crystal  symmetry  case  functional  remark  surface energy γ [J m-2]
VW2Si6  I4/mmm  (110) surface, 4.5 Å film  hybrid DFT (HSE06)  doubtful: it includes the strain energy of another functional's geometry  2.44
Co2Pd3 (10-11) surface  R-3m, rhombohedral  9.2 Å film  MEAM (force field)  -  1.89
K2Sn3Te5 (010) surface  C2/m, monoclinic  9.0 Å film  HISS  doubtful: it includes the strain energy of another functional's geometry  0.24
TaMn (110) surface  Pm-3m, cubic  6.4 Å film  HISS  doubtful: it includes the strain energy of another functional's geometry  2.35
BaCu4P2 (10-11) surface  R-3m, rhombohedral  3.4 Å film  r2SCAN+SOC  -  1.11
Nb4W3Mo4 (110) surface  C2/m, monoclinic  4.4 Å film  PET-OMAD-S (machine-learned potential)  -  2.90
Pb6Se5Te (10-10) surface  P-3m1, trigonal  7.5 Å film  DFT (PBEsol)  -  0.43
CoNiCuAl2  P3m1  (11-20) surface, 3.9 Å film  mBEEF  doubtful: it includes the strain energy of another functional's geometry  1.71
Ti6PtGe2 (10-10) surface  P-62m, hexagonal  12.4 Å film  PET-OMat-S (machine-learned potential)  -  1.94
PdAu2Zn6 (100) surface  C2/m, monoclinic  16.7 Å film  optPBE-vdW  doubtful: it includes the strain energy of another functional's geometry  1.08
Pd2Au2Cu  C2/m  (110) surface, 7.1 Å film  DFT (r2SCAN)  -  1.53
MoPd3 (100) surface  I4/mmm, tetragonal  5.7 Å film  rev-vdW-DF2  doubtful: it includes the strain energy of another functional's geometry  2.42
Au4Al3  I4/mmm  (110) surface, 4.9 Å film  EAM (force field)  -  0.89
Ti13Ni2 (110) surface  P-1, triclinic  8.3 Å film  r2SCAN+rVV10  doubtful: it includes the strain energy of another functional's geometry  2.41
Mg3AgCu2  P4/mmm  (110) surface, 8.8 Å film  rev-vdW-DF2  doubtful: it includes the strain energy of another functional's geometry  1.05
Fe4Pt3Pd2 (100) surface  C2/m, monoclinic  8.0 Å film  DFT (r2SCAN)  -  2.05
Ni2ZrGe2 (100) surface  I4/mmm, tetragonal  7.6 Å film  BEEF-vdW  doubtful: it includes the strain energy of another functional's geometry  1.83
BaAu2GaAl (100) surface  P4/nmm, tetragonal  6.9 Å film  DFT (PBEsol)  -  0.83
Li2HgSiSe4 (100) surface  I-42m, tetragonal  11.4 Å film  hybrid DFT (HSE06)  -  0.40
TiW3 (010) surface  Immm, orthorhombic  6.6 Å film  hybrid DFT (HSE06)  doubtful: it includes the strain energy of another functional's geometry  3.41
Fe4Zn3 (001) surface  I4/mmm, tetragonal  10.0 Å film  BEEF-vdW  doubtful: it includes the strain energy of another functional's geometry  0.86
YGa3Al2 (11-20) surface  P-3m1, trigonal  9.0 Å film  hybrid DFT (HSE06)  doubtful: it includes the strain energy of another functional's geometry  1.04
SrYCuS3 (010) surface  P21/m, monoclinic  3.9 Å film  SevenNet-l3i5 (machine-learned potential)  -  0.60
Bi2Te2Se (100) surface  P21/m, monoclinic  12.3 Å film  DFT (LDA)  doubtful: it includes the strain energy of another functional's geometry  0.22
ThNiAl  P-62m  (10-10) surface, 12.0 Å film  MACE-MPA-0 (machine-learned potential)  -  1.32
In4AlAs3Sb2 (010) surface  Cm, monoclinic  8.7 Å film  hybrid DFT (HSE06)  doubtful: it includes the strain energy of another functional's geometry  0.47
PdAu2Cu2Zn2  C2/m  (001) surface, 18.8 Å film  vdW-DF3-opt2  doubtful: it includes the strain energy of another functional's geometry  1.49
CsBH4  F-43m  (001) surface, 14.4 Å film  r2SCAN+D3(BJ)  -  0.14
BaRhB  P4/nmm  (101) surface, 10.8 Å film  DFT (r2SCAN)  -  0.91
YCoRuGe2 (100) surface  I-4m2, tetragonal  10.1 Å film  MACE-MPA-0 (machine-learned potential)  -  1.65
Mg2ZrO4 (010) surface  C2/m, monoclinic  6.6 Å film  DFT (PBEsol)  -  1.23
ZrIn3 (100) surface  I4/mmm, tetragonal  10.6 Å film  MS-B86bl  doubtful: it includes the strain energy of another functional's geometry  1.17